The Y_Nb (q = 0) defect in As1 Nb1 O1 Y1 in No. 129 (32-atom supercell, referenced to the pure elements) was studied in MACE-MPA-0 (machine-learned potential), where its defect formation energy equals 0.19 eV.

A neutral Sn vacancy (site 1 of 2) in SnSi5 in P3m1 (36-atom cell, Sn-rich) was studied in LDA (remark: doubtful: it includes the strain energy of another functional's geometry), where its defect formation energy equals 1.56 eV.